r²SCAN gives W4Ta (space group R-3m, #166) (+2% biaxial strain in the (11-20) plane, other dimensions held) a mean distance to the closest neighbouring atom of 2.770 angstrom, a smallest first-neighbour distance of tantalum of 2.789 angstrom and a longest Ta bond length in the first coordination shell of 2.849 angstrom.
r²SCAN+D3(BJ) predicts that Ga2Sb2Te5Se (space group Cm) (on the lattice of Ga2Al2Te5Se) has a mean distance to the closest neighbouring atom of 2.593 angstrom and an average distance from the Sb site to its 6 nearest neighbors of 2.938 angstrom.
r²SCAN gives Al2CaTe2Se2 (space group Pnc2, #30) (on the lattice of SrAl2Te2Se2) a mean distance to the closest neighbouring atom of 2.588 angstrom and an average distance from the Ca site to its 8 nearest neighbors of 3.422 angstrom.
rVV10 predicts that Ga2Ag2STe3 (space group P3m1, #156) (on the lattice of In2Ga2STe3) has a mean distance to the closest neighbouring atom of 2.632 angstrom and an average distance from the Ag site to its 4 nearest neighbors of 2.711 angstrom.
r²SCAN gives VLiBeO4 (space group I-4, #82) (+2.25% biaxial strain in the (100) plane, other dimensions held) a mean distance to the closest neighbouring atom of 1.712 angstrom, a smallest first-neighbour distance of lithium of 2.084 angstrom and a longest Li bond length in the first coordination shell of 2.087 angstrom.
PBEsol predicts that Cd3Ca (space group Pm-3m, #221) (on the lattice of CaIn3) has a mean distance to the closest neighbouring atom of 3.278 angstrom and an average distance from the Cd site to its 12 nearest neighbors of 3.278 angstrom.
r²SCAN gives Ga5PAs2Sb2 (space group R3m, #160) (on the lattice of In5PAs2Sb2) a mean distance to the closest neighbouring atom of 2.633 angstrom and an average distance from the Ga site to its 4 nearest neighbors of 2.708 angstrom.
r²SCAN gives 2H-SiC (+3.6% shear strain between [11-20] and [1-100]) a mean distance to the closest neighbouring atom of 1.871 angstrom, a smallest first-neighbour distance of silicon of 1.871 angstrom and a longest Si bond length in the first coordination shell of 1.896 angstrom.
r²SCAN predicts that Co7Ir (space group Fm-3m, #225) (on the lattice of IrRh7) has a mean distance to the closest neighbouring atom of 2.691 angstrom and an average distance from the Co site to its 12 nearest neighbors of 2.691 angstrom.
r²SCAN predicts that Mg3BN3 (space group P4/mmm) (+1.6% biaxial strain in the (001) plane, other dimensions held) has a mean distance to the closest neighbouring atom of 1.755 angstrom, a smallest first-neighbour distance of magnesium of 2.015 angstrom and a longest Mg bond length in the first coordination shell of 2.282 angstrom.
r²SCAN gives CdRh2Al (space group Fm-3m) (on the lattice of CdRh2In) a mean distance to the closest neighbouring atom of 2.765 angstrom and an average distance from the Al site to its 8 nearest neighbors of 2.765 angstrom.
r²SCAN predicts that AuRhTi (space group C2/c, #15) (on the lattice of TiRhCu) has a mean distance to the closest neighbouring atom of 2.565 angstrom and an average distance from the Au site to its 12 nearest neighbors of 2.710 angstrom.
HSE06 predicts that ZnAl4P4S (space group R3m) (on the lattice of ZnGa4P4S) has a mean distance to the closest neighbouring atom of 2.338 angstrom and an average distance from the Al site to its 4 nearest neighbors of 2.360 angstrom.
PBEsol predicts that BiVO4 (space group I41/a) (on the lattice of YVO4) has a mean distance to the closest neighbouring atom of 1.817 angstrom and an average distance from the Bi site to its 8 nearest neighbors of 2.363 angstrom.
HSE06 gives WSnCu6Se4S4 (space group Imm2, #44) (+2.4% biaxial strain in the (010) plane, other dimensions held) a mean distance to the closest neighbouring atom of 2.362 angstrom, a smallest first-neighbour distance of tungsten of 2.240 angstrom and a longest W bond length in the first coordination shell of 2.897 angstrom.
r²SCAN+D3(BJ) predicts that InGaS2 (space group R3m) (-3% biaxial strain in the (0001) plane, other dimensions held) has a mean distance to the closest neighbouring atom of 2.397 angstrom, a smallest first-neighbour distance of gallium of 2.330 angstrom and a longest Ga bond length in the first coordination shell of 2.603 angstrom.
r²SCAN gives CsLuO2 (space group P63/mmc) (on the lattice of RbLuO2) a mean distance to the closest neighbouring atom of 2.416 angstrom and an average distance from the Cs site to its 6 nearest neighbors of 2.920 angstrom.
r²SCAN gives Cd2La2Sb2N (space group I4/mmm) (on the lattice of Mg2La2Sb2N) a mean distance to the closest neighbouring atom of 2.598 angstrom and an average distance from the Cd site to its 2 nearest neighbors of 2.290 angstrom.
r²SCAN gives Nb4C3N (space group Cmmm, #65) (on the lattice of Hf4C3N) a mean distance to the closest neighbouring atom of 2.260 angstrom and an average distance from the Nb site to its 6 nearest neighbors of 2.308 angstrom.
r²SCAN gives Cd2MgBeTe4 (space group P-42m, #111) (+1.6% biaxial strain in the (001) plane, other dimensions held) a mean distance to the closest neighbouring atom of 2.647 angstrom, a smallest first-neighbour distance of tellurium of 2.527 angstrom and a longest Te bond length in the first coordination shell of 2.858 angstrom.
r²SCAN gives Ru2YP2 (space group I4/mmm, #139) (+1.12% shear strain between [100] and [001]) a mean distance to the closest neighbouring atom of 2.484 angstrom, a smallest first-neighbour distance of phosphorus of 2.335 angstrom and a longest P bond length in the first coordination shell of 2.414 angstrom.
r²SCAN+rVV10 gives AlGeTe3 (space group P-31m, #162) (on the lattice of AlSiTe3) a mean distance to the closest neighbouring atom of 2.579 angstrom and an average distance from the Ge site to its 4 nearest neighbors of 2.518 angstrom.
r²SCAN predicts that Al2RuW (space group Amm2, #38) (on the lattice of WRuIr2) has a mean distance to the closest neighbouring atom of 2.683 angstrom and an average distance from the Al site to its 12 nearest neighbors of 2.722 angstrom.
r²SCAN gives CoSi (space group Pnma, #62) (+2.4% biaxial strain in the (001) plane, other dimensions held) a mean distance to the closest neighbouring atom of 2.299 angstrom, a smallest first-neighbour distance of cobalt of 2.299 angstrom and a longest Co bond length in the first coordination shell of 2.378 angstrom.